Simulation summary

Formula, Method, Remark, "Saddle-point energy for passing through, measured from the free-atom limit [eV]", Energy of the penetration transition state referenced to the adatom on the pristine sheet [eV]
single Li atom on freestanding 1H-phase NbS2 monolayer with two S vacancies on opposite faces at nearest sites, RPBE on rev-vdW-DF2 geometries, the same calculation in r2SCAN+rVV10 missed its lab check, -0.71, 2.72
isolated Sn atom on free-standing monolayer 1H-MoS2 containing a tilt grain boundary of misorientation angle 21.8° made of 5- and 7-membered rings with S-S homoelemental bonds, rev-vdW-DF2 on r2SCAN+rVV10 geometries, the same calculation in r2SCAN+rVV10 missed its lab check; the top is a crossing of two electronic states, -0.68, 0.52